{"compound": "gaseous P(NCO)3", "system": "name: tris(isocyanato)phosphine", "method": "ωB97X-D3(BJ)", "P-N distance (center to ligand) [Å]": 1.695, "N-P-N angle [degrees]": 98}
{"compound": "F loss from Ta(NH3)F5* to give Ta(NH3)F4* and F* on the N-terminated (10-11) facet of epsilon-TaN", "method": "r2SCAN+rVV10//rev-vdW-DF2", "remark": "this method puts whole depositions too far uphill", "reaction energy (each species adsorbed separately) [eV]": -1.00}
{"compound": "aluminum adatom on free-standing single-layer phosphorene", "method": "hybrid DFT (HSE06)", "most stable charge with Fermi level in mid gap [e]": 1, "highest stable charge [e]": 1, "lowest stable charge [e]": -1}
{"compound": "InGaZnO4", "space_group": "P2/m", "system": "Zn_Ga–Al_Ga complex, Ga and Zn ordered in rows, charge 0, spin 1/2, about Cs symmetry, nucleus: In with 6 O at 2.15 to 2.27 Å, 3.12 Å from the atom with the most spin", "method": "DD-PBE0 on HSE06 geometries", "quadrupole coupling eQVzz/h of ¹¹⁵In [MHz]": 197, "net spin on the atom (in its Voronoi cell) [electrons]": -0.003}
{"compound": "LaSi2", "space_group": "I41/amd", "system": "0.2 at.% excess La", "method": "RPBE + dilute-defect thermodynamics", "remark": "the same calculation in r2SCAN missed its lab check on diffusion in compounds; a lower path may exist", "effective activation energy at 300 °C of diffusion by the La vacancy, formation plus migration (in the basal plane) [eV]": 5.23, "effective activation energy at 300 °C of diffusion by the divacancy, formation plus migration (in the basal plane) [eV]": 3.88, "effective activation energy at 300 °C of diffusion by the La interstitial, formation plus migration (in the basal plane) [eV]": 6.13, "effective activation energy at 300 °C of diffusion by the Si interstitial, formation plus migration (in the basal plane) [eV]": 3.65}
{"compound": "gas-phase dissociative ionization e⁻ + GeHEt2 → GeHEt⁺ + C2H5 + 2 e⁻", "method": "r2SCAN-D4//ωB97X-D3(BJ)", "remark": "not checked against measurements", "thermochemical threshold energy at 0 K [eV]": 9.99}
{"compound": "ZnTe", "system": "Al_i defect", "method": "DD-RSH-CAM", "remark": "a lower state may be missing; the guest may have taken a host atom's site; this method missed its lab check on levels", "zero phonon line (electron capture at charge +2) [eV]": 1.86, "relaxation energy (electron capture at charge +2) [eV]": 0.35, "mean phonon energy (electron capture at charge +2) [meV]": 21, "lower bound on the Huang Rhys factor (electron capture at charge +2)": 16.4, "classical barrier to nonradiative capture (electron capture at charge +2) [eV]": 1.63, "emission peak if radiative (electron capture at charge +2) [eV]": 1.51}
{"compound": "gas-phase reaction MnH(CO)5 → MnH(CO)4 + CO", "method": "PBE0-D3(BJ)", "remark": "this method missed its lab check", "bond dissociation enthalpy at 298 K [kJ/mol]": 190.0, "reaction entropy at 298 K and 1 bar [J/(mol K)]": 170}
{"compound": "MoO2(acac)2 adsorbed on Mo(321)", "system": "acac: acetylacetonate", "method": "rev-vdW-DF2", "remark": "this method missed its lab check; some starts fell apart, so it may be short-lived", "adsorption energy (negative if bound) [eV]": -6.73, "formation energy (against Mo(s), CH4(g), H2O(g) and H2(g)) [eV]": 3.55}
{"compound": "shorted Hf0.5Zr0.5O2-based FeCAP (Pca21 phase, (001) orientation) with CoSi2(001) electrodes terminated by silicon", "system": "8 cation planes thick, ordered alloy, fluorite-type CoSi2 strained to fit the film, abrupt single-domain model, polarization counted from cubic fluorite, with 1 O removed for each outermost cation at its top interface, at the top electrode", "method": "PBEsol with a finer k-mesh on r2SCAN+rVV10 geometries", "remark": "the same calculation in r2SCAN+rVV10 missed its lab check; the electrode is strained by up to 5.1%; includes any change in the interface's bonding", "change in the electron barrier on polarization switching (pointing away from the electrode minus toward it) [eV]": 0.89}
{"compound": "cyclo[CCHCHCHCHCH]* + O* → cyclo[CCCHCHCHCH]* + OH* on Ru(10-11)", "method": "optB88-vdW//rev-vdW-DF2", "remark": "the same calculation in rev-vdW-DF2 missed its lab check", "activation barrier from the separately adsorbed reactants [eV]": 1.58}
{"compound": "NH2/NH-terminated a-Si3N4 (4.3 NH2 nm⁻², 4.3 NH nm⁻²)", "system": "C atom (bonded to 3 H and In; one of 3 alike) of intact adsorbed InMe3, coverage 0.86 per nm²", "method": "HSE06 ΔSCF on r2SCAN+rVV10 geometries", "remark": "not checked against measurements; one small patch, and a learned potential made the glass; the surface is metastable, as it has a lower form; at best metastable, as a reacted form is lower", "core-level C 1s binding-energy shift (relative to C bonded to 3 H and In in gaseous InMe3) [eV]": -2.02}
{"compound": "bare RuAl(110)", "system": "F atom (bonded to W) of intact adsorbed WF6, coverage 1.00 per nm²", "method": "RPBE ΔSCF on r2SCAN+rVV10 geometries", "remark": "its lab check passed, but had no case like this; partly dissociated, with a bond stretched by over 18%; at best metastable, as a reacted form is lower", "core-level F 1s binding energy (from the Fermi level, calibrated to one measured line) [eV]": 683.66}
{"compound": "amorphous SiO2 surface at a coverage of 4.1 OH per nm²", "system": "C atom (in C3H6O; bonded to 3 H and C; C-C 1.51 Å) of reacted acetone (inserted into a surface Si-O bond), coverage 0.69 per nm²", "method": "r2SCAN ΔSCF on r2SCAN+rVV10 geometries", "remark": "its lab check passed, but had no case like this; one small patch, and a learned potential made the glass; the surface is metastable, as it has a lower form; other products may be lower", "core-level C 1s binding energy (from the vacuum level of the adsorbate-free surface, calibrated to one measured line) [eV]": 290.43}
{"compound": "amorphous In-Ga-Zn oxide (In:Ga:Zn = 10:1:1)", "system": "O atom (bonded to 3 In; 3.48 Å from the defect) at an O vacancy holding one H (charge -1; as H on metal; the missing O was bonded to 4 In; nearest metals In at 2.2 Å, In at 2.4 Å, In at 2.5 Å, In at 2.6 Å and In at 2.6 Å)", "method": "LAK on r2SCAN geometries", "remark": "such values missed their lab check; a learned potential made the glass; it may ionize in a larger cell; metals trap two of the electrons, and in HSE06 such forms are almost never as stable as charge +1", "quadrupole coupling C_Q of ¹⁷O [MHz]": 5.72}
{"compound": "HfZrO4", "space_group": "Pc", "system": "Cu on Hf's site, polar orthorhombic phase, Hf and Zr in alternate (001) planes, charge -2, spin 1/2, about C1 symmetry, nucleus: Hf with 7 O at 2.04 to 2.30 Å, 3.65 Å from the atom with the most spin", "method": "hybrid DFT (HSE06)", "remark": "hardly checked against measurements for such a metal; the isotropic part lacks core polarization", "principal ¹⁷⁷Hf hyperfine value (smallest in size) [MHz]": 1.75, "principal ¹⁷⁷Hf hyperfine value (middle in size) [MHz]": 1.96, "principal ¹⁷⁷Hf hyperfine value (largest in size) [MHz]": 3.17}
{"compound": "one H2 molecule on free-standing monolayer h-BN with a ten-atom hole (two fused rings) whose 8 rim atoms each carry one H", "system": "the relaxed defect's two sides differ, and one is called the upper, in its physisorption well on the upper side", "method": "r2SCAN+rVV10", "largest displacement of an atom of the sheet [Å]": 0.43, "net spin moment [μB]": 0.00}
{"compound": "clean InN(10-10)", "system": "reaction Be (adatom) + In (top layer) → Be (top layer) + In (adatom) (incorporation of an adatom), 1.61 nm² cell", "method": "HSE06-D3(BJ)//r2SCAN+rVV10", "remark": "not checked against measurements; a carrier lies partly on the slab's underside; its electronic state is in doubt", "incorporation energy (negative if favourable) [eV]": -1.79}
{"compound": "5-layer stack of WS2 in AbA BcB CbC BcB AbA stacking", "system": "sites lettered from the bottom, anions in capitals", "method": "HSE06 on r2SCAN+rVV10 geometries", "remark": "not checked against measurements", "conduction band minimum relative to the vacuum above (at K) [eV]": -3.800, "share of the conduction band minimum on layer 1 from the bottom [%]": 50, "share of the conduction band minimum on layer 2 from the bottom [%]": 0.00, "share of the conduction band minimum on layer 3 from the bottom [%]": 0.00, "share of the conduction band minimum on layer 4 from the bottom [%]": 0.00, "share of the conduction band minimum on layer 5 from the bottom [%]": 50}
{"compound": "wet-etch step in which aqueous HF2⁻ breaks the Si-N bond of the SiCN cluster model Si(NH2)3-NHCH3", "system": "3 further explicit waters, etchant at 1 mol/L, associative path", "method": "LC-ωPBE-D3(BJ)/SMD//B3LYP-D4", "remark": "this method missed its lab check; ωB97M-V's Si-N barriers are far below those from measured etch rates", "Gibbs energy barrier at 25 °C (largest rise from the reactants or any minimum reached first) [kJ/mol]": 30.8, "log10 of the Eyring rate per bond in s⁻¹ (25 °C, 1 mol/L of etchant)": 7.4}
{"compound": "surface step SiH3OC(CH3)(CHC(CH3)(O))* → SiH2OC(CH3)(CHC(CH3)(O))* + H* on the Ni/Si-terminated NiSi(111) surface", "method": "RPBE//rev-vdW-DF2", "remark": "the barrier may be too low, as DFT didn't follow the whole path", "energy of the transition state relative to the gas-phase reactant [eV]": -0.09}
{"compound": "interstitial fluorine at the (112)/[1-10] symmetric tilt boundary in MoSi2 (C11b structure)", "system": "one solute atom per 0.82 nm²", "method": "DFT-PBEsol", "remark": "not checked against measurements", "Rice-Wang change in the work of separation per solute atom (negative if embrittling) (solute at its most stable site on either fracture surface) [eV]": -2.88}
{"compound": "intermediate in the aqueous cleavage of the Si-O bond of Si(OH)3-OZr(OH)3 (a cluster model of a silicate of Zr) by water", "system": "3 further explicit waters, in pure water, associative path; at this point: adduct", "method": "B3LYP-D4/C-PCM", "Si-O distance (bond to the leaving group) [Å]": 1.868}
{"compound": "C2H6/NbSi2(10-12) (Si-terminated)", "method": "optB88-vdW//rev-vdW-DF2", "remark": "the same calculation in rev-vdW-DF2 missed its lab check", "adsorption energy (negative if bound) [eV]": -0.29, "formation energy (against CH4(g) and H2(g)) [eV]": 0.43}
{"compound": "amorphous Ga2O3", "system": "O atom (bonded to 3 Ga; 3.35 Å from the defect) at interstitial H (charge -1; as a hydroxyl; nearest metals Ga at 2.4 Å, Ga at 2.7 Å, Ga at 2.8 Å, Ga at 2.9 Å and Ga at 3.1 Å)", "method": "DFT (r2SCAN)", "remark": "such values missed their lab check; a learned potential made the glass; metals trap two of the electrons, and in HSE06 such forms are almost never as stable as charge +1", "quadrupole coupling C_Q of ¹⁷O [MHz]": 6.02, "field-gradient asymmetry η": 0.18}
{"compound": "thermal ALD of Ir on Ir(111) from Ir(Me-amd)(CO)2, then AlH3(N(CH3)3)", "system": "doses: 10 Pa for 2 s then 100 Pa for 10 s, with 5 s purges, Me-amd: N,N'-dimethylacetamidinate", "method": "a mean-field microkinetic model on optB88-vdW//rev-vdW-DF2 (worse than guessing on published processes)", "remark": "this model missed its lab check; the model has no sink for the precursor's carbon, so any that stays limits growth; no growth of Ir, with solid C favoured; that may be false, as this functional puts deposition too far uphill; not yet steady", "net Ir growth per cycle (100 °C) [atoms/nm²]": 0.053}
{"compound": "GaAs", "system": "N_i defect, charge 0, spin 1/2, about C2v symmetry, nucleus: As with 1 N at 1.78 Å and 2 Ga at 2.41 Å, with the most spin", "method": "PBEsol on HSE06 geometries", "remark": "the isotropic part lacks core polarization; in a test radical the isotropic part was over 25% off the all-electron value", "isotropic ⁷⁵As hyperfine coupling a [MHz]": 43.4, "axial ⁷⁵As hyperfine coupling b (A∥ = a + 2b) [MHz]": 198}
{"compound": "coincidence interface of Cu(111) with C-terminated 3C-SiC(-1-1-1)", "system": "matched at 13:9 surface cells, rotated by 13.9°, SiC strained by -1.4% and -1.4%", "method": "DFT (r2SCAN)", "remark": "not checked against measurements; an idealized interface", "work of cleaving inside the Cu, leaving its interfacial layer attached [J/m²]": 3.39}
{"compound": "amorphous Al2O3 slab terminated by 7.2 F per nm²", "system": "reaction SiMe3(NMe2) → SiMe3* + NMe2* (SiMe3(NMe2) = (dimethylamino)trimethylsilane), 1.11 nm² cell, gas at 10 Pa", "method": "transition-state theory on r2SCAN+rVV10", "remark": "this method missed its lab check on sticking probabilities; a product has no bond to the surface, and might desorb; one patch of a glass that a learned potential made; the product can fall back, so it assumes a further step that takes 1 s; the slab has a lower form; with estimated vibrations", "log10 of the net rate per site in s⁻¹, ignoring competing reactions (150 °C)": -11.2, "log10 of the net rate per site in s⁻¹, ignoring competing reactions (250 °C)": -8.7, "log10 of the net rate per site in s⁻¹, ignoring competing reactions (350 °C)": -8.7, "log10 of the net rate per site in s⁻¹, ignoring competing reactions (450 °C)": -9.6}
{"compound": "Si", "system": "V_Si defect, charge +1, spin 1/2, about D2d symmetry, nucleus: Si with 3 Si at 2.34 to 2.40 Å, with the most spin, mean of 4 alike", "method": "r2SCAN on HSE06 geometries", "remark": "the ground state is unsure; may not be the lowest state of this charge; not fully relaxed; not the lowest state that a search found", "net spin on the atom (in its Voronoi cell) [electrons]": 0.160}
{"compound": "rutile-type TiO2 with 2 Zr substituted for Ti per 8 formula units", "system": "one quasi-random cell, stress-free, space group P1, the ideal rutile cell's axes a ≤ b", "method": "DFT-PBEsol", "remark": "the same calculation in PBEsol on the r2SCAN+rVV10 structure missed its lab check", "optical permittivity along a": 6.37, "optical permittivity along b": 6.38, "optical permittivity along c": 7.58}
{"compound": "unsupported (111) nanosheet comprising 5 cationic layers of m-HfO2 (P21/c)", "system": "with 3 HCl taken up on each face per 49 Å² cell", "method": "r2SCAN+rVV10", "remark": "not checked against measurements; sensitive to the arrangement of H", "mean bond length in cation layer 1 (counted from the face with the higher vacuum level) [Å]": 2.169, "mean bond length in cation layer 2 (counted from the face with the higher vacuum level) [Å]": 2.122, "mean bond length in cation layer 3 (counted from the face with the higher vacuum level) [Å]": 2.124, "mean bond length in cation layer 4 (counted from the face with the higher vacuum level) [Å]": 2.125, "mean bond length in cation layer 5 (counted from the face with the higher vacuum level) [Å]": 2.183}